Computed values

Within DFT-r2SCAN, Cs2TaSBr5 [I4mm] is found to have a wavenumber of the lowest-lying optical phonon at the Brillouin zone centre (negative if imaginary) of 32.18 1/cm, a mean electronic dielectric constant ε_∞ of 3.389, a n_avg (long-wavelength limit, mean over directions) of 1.841 and a birefringence (n_e − n_o) of 0.006. In2Ga2Te3Se3 [Cm] was studied in r2SCAN+rVV10 (remark: doubtful: it includes the strain energy of another functional's geometry), where its formation energy per atom equals -0.50 eV per atom. Within optB86b-vdW, BLi2S4Sc [I-4] is found to have an atomic volume of 18.9 Å^3/atom. AuInS2 [P4_2/m] was studied in DFT-r2SCAN, where its mass density equals 5.229 g/cc, its average nearest-neighbor distance ⟨d_NN⟩ equals 2.359 Å, its lattice parameter along the a axis equals 5.919 Å, its length of lattice vector c equals 6.815 Å and its mean bond length between the In site and its 4 nearest neighbours equals 2.522 Å. Within DFT-HSE06, BaLi2Se2 [I4/mmm] (constrained to the Li2BaTe2 lattice) is found to have a computed bandgap energy of 2.87 eV. Within PET-MAD-S 1.6+D3(BJ) (machine-learned potential), BaCu2GeSe4 [I222] ((001)-plane biaxial strain: -1.5%) is found to have an atomic volume of 24.8 Å^3/atom. Within DFT-HSE06, Cl2I4SnZr [P-1] is found to have a formation energy per atom of -1.13 eV per atom. Within DFT-PBEsol, As2EuSb2Sr [Pm] is found to have a B_0 of 36 GPa.